SrHf(BO₃)₂ in R-3 / r2SCAN meta-GGA / net magnetic moment: 0.00 μB per atom
MnFeGe₂ in P2₁ / r2SCAN meta-GGA / volume: 13.6 Å³ per atom
CrZnSbTe in P6₃mc / r2SCAN meta-GGA / density: 6.10 g/cm³ / cohesive energy: 2.67 eV/atom / states at Fermi level: 0.287 per eV per atom
Hf₆CoIn in P4mm / r2SCAN meta-GGA / net magnetic moment: 0.11 μB per atom
diiodine tetroxide in C2 / r2SCAN+rVV10 / density: 4.68 g/cm³ / energy above competing phases: 128 meV/atom / cohesive energy: 2.53 eV/atom [experimental value: IO2 (P21/c): density = 4.97 g/cm³]
NaTe in P4₂/mnm / r2SCAN+rVV10 / shear modulus: 3 GPa / Young's modulus: 8 GPa
lithium fluoride in P6₃/mmc / DD-r2SCANH / excess of the least direct gap over the band gap by DD-r2SCANH: 0.00 eV
Y6OsCdZn in Immm / r2SCAN meta-GGA / density: 6.16 g/cm³ / energy above competing phases: 36 meV/atom / cohesive energy: 4.19 eV/atom / states at Fermi level: 0.97 per eV per atom
KAgTe in P6₃/mmc / r2SCAN+rVV10 / density: 4.95 g/cm³ / energy above competing phases: -32 meV/atom / cohesive energy: 2.94 eV/atom
Ag4SO4 in I-4 / r2SCAN+D4 / calculated least direct gap: 0.21 eV
EuGa₂ in Cmmm / r2SCAN meta-GGA / formation energy: -0.62 eV per atom
Ag₂BaS₂ in P-3m1 / r2SCAN+rVV10 / net magnetic moment: 0.00 μB per atom
LiCuMnSe2 in Fdd2 / r2SCAN meta-GGA / largest altermagnetic splitting: 0.33 eV / mean altermagnetic splitting: 0.074 eV / lead of the best altermagnetic order over the best other: 43.7 meV per magnetic atom
boron thiophosphate in I222 / r2SCAN meta-GGA / net magnetic moment: 0.00 μB per atom
Ca2Fe7O11 in P-1 / r2SCAN+U / density: 5.06 g/cm³ / energy above competing phases: 20 meV/atom
H2Si2O3 in I213 / HSE06 hybrid DFT / calculated least direct gap: 8.29 eV